Simulation summary

ScPd2Ni [No. 123], v_Sc⁰ center, 32-atom simulation cell, with respect to the elemental phases / GGA-PBEsol / formation energy 4.73 eV
Sn3Ge13 [No. 8], v_Sn⁰ center (site 1 of 3), Sn-rich case, periodic cell with 48 atoms / r2SCAN+SOC (remark: doubtful: it includes the strain energy of another functional's geometry) / formation energy 0.02 eV
Al6P5Sb [No. 5], v_Al⁰ center (site 3 of 3), 36-atom simulation cell, with respect to the elemental phases / LDA (remark: doubtful: it includes the strain energy of another functional's geometry) / formation energy 4.83 eV
Cd4ZnSeTe4 [No. 8], v_Te⁰ center (site 1 of 4), 30-atom simulation cell, with respect to the elemental phases / r²SCAN (remark: doubtful: it includes the strain energy of another functional's geometry) / formation energy 2.62 eV
Y2Rh3Si [R-3m], neutral Y vacancy, 24-atom cell, from the pure elements / PET-OMAD-S (machine-learned potential) / formation energy 2.38 eV
Sc2TiZnN [No. 123], H_i⁰ center, 30-atom simulation cell, with respect to the elemental phases / GGA-PBEsol / formation energy -0.63 eV
In6PSb5 [Cm], neutral In vacancy (site 5 of 6), 36-atom cell, from the pure elements / r²SCAN (remark: doubtful) / formation energy 2.69 eV
AlSeO4F [P-1], neutral O interstitial, 28-atom cell, from the pure elements / r²SCAN / formation energy 2.68 eV
VTaC2 [No. 99], neutral vanadium on the Ta site (site 2 of 3), 48-atom simulation cell, with respect to the elemental phases / PET-OMat-S (machine-learned potential) / formation energy 0.38 eV
PdGa4Al [No. 140], Ga_Pd⁰ center, 24-atom simulation cell, with respect to the elemental phases / r2SCAN+rVV10+SOC (remark: doubtful) / formation energy 2.70 eV
Pb7SnS8 [No. 123], S_Pb⁰ center (site 4 of 4), 32-atom simulation cell, with respect to the elemental phases / r²SCAN (remark: doubtful: the cell's symmetry or starting geometry may have kept it from a lower structure) / formation energy 4.19 eV
Mg4CdZnO6 [No. 12], v_Zn⁰ center, 48-atom simulation cell, with respect to the elemental phases / GGA-PBEsol / formation energy 4.70 eV
YCu2Ga2 [No. 139], v_Y⁰ center, 25-atom simulation cell, with respect to the elemental phases / r²SCAN / formation energy 4.42 eV
Y2AgZn4Al3 [No. 115], v_Zn⁰ center (site 3 of 3), 30-atom simulation cell, with respect to the elemental phases / optB88-vdW (remark: doubtful: it includes the strain energy of another functional's geometry) / formation energy 0.75 eV
La2CuZn4Al3 [No. 115], v_Zn⁰ center (site 3 of 3), 30-atom simulation cell, with respect to the elemental phases / r²SCAN / formation energy 1.42 eV
Sn2GeSi9 [P1], neutral Sn interstitial, 24-atom cell, from the pure elements / AM05 (remark: doubtful: it includes the strain energy of another functional's geometry) / formation energy 2.83 eV
In3GaAl2P6 [No. 6], P_Al⁰ center (site 1 of 2), 24-atom simulation cell, with respect to the elemental phases / HSE (remark: doubtful: it includes the strain energy of another functional's geometry) / formation energy 3.57 eV
PtAgCuAl3 [Pmm2], neutral Pt-on-Ag antisite, 24-atom cell, from the pure elements / r²SCAN / formation energy -1.04 eV
La4Cu2O [No. 139], v_La⁰ center (next to 1 Cu and 1 O), 35-atom simulation cell, with respect to the elemental phases / GGA-PBEsol / formation energy 1.92 eV
KICl2 [No. 166], H_i⁰ center, 28-atom simulation cell, with respect to the elemental phases / r2SCAN+rVV10 (remark: doubtful: it includes the strain energy of another functional's geometry) / formation energy 0.33 eV
Sn5Ge4Si [No. 8], v_Sn⁰ center (site 2 of 5), 30-atom simulation cell, with respect to the elemental phases / GGA-PBEsol / formation energy 1.47 eV
Ti3Co2Al3 [No. 189], v_Ti⁰ center, 24-atom simulation cell, with respect to the elemental phases / vdW-DF2 (remark: doubtful: it includes the strain energy of another functional's geometry) / formation energy 2.32 eV
CaPt3Si [I4mm], neutral Si vacancy, 25-atom cell, from the pure elements / AM05 (remark: doubtful: it includes the strain energy of another functional's geometry) / formation energy 3.93 eV
Ga2Al3P4As [No. 44], As_Al⁰ center (site 2 of 3), 30-atom simulation cell, with respect to the elemental phases / r²SCAN / formation energy 2.95 eV
BaSrAl4O8 [Imm2], neutral O vacancy (site 2 of 3), 28-atom cell, from the pure elements / TM (remark: doubtful: it includes the strain energy of another functional's geometry) / formation energy 6.04 eV
Sr3Ta2O7 [No. 139], v_Ta⁰ center, 24-atom simulation cell, with respect to the elemental phases / HSE (remark: doubtful: it includes the strain energy of another functional's geometry) / formation energy 4.10 eV
GaAl7N7As [No. 6], Al_i⁰ center, 32-atom simulation cell, with respect to the elemental phases / GGA-PBEsol / formation energy 4.94 eV
Sc4NiIn3 [No. 123], Sc_In⁰ center (site 2 of 2), 32-atom simulation cell, with respect to the elemental phases / MACE-MPA-0 (machine-learned potential) / formation energy 0.78 eV
pinchite (Hg5O4Cl2), v_Hg⁰ center (site 3 of 3), 44-atom simulation cell, with respect to the elemental phases / r²SCAN / formation energy 3.52 eV
Sn2Ge13Si [No. 8], Ge_i⁰ center, 32-atom simulation cell, with respect to the elemental phases / r²SCAN / formation energy 3.55 eV
CeCr2CSi2 [No. 123], v_Cr⁰ center, 24-atom simulation cell, with respect to the elemental phases / LDA (remark: doubtful: it includes the strain energy of another functional's geometry) / formation energy 2.68 eV
VFePt2 [No. 123], Va_V⁰ center, 32-atom simulation cell, with respect to the elemental phases / SOGGA (remark: doubtful: it includes the strain energy of another functional's geometry) / formation energy 2.23 eV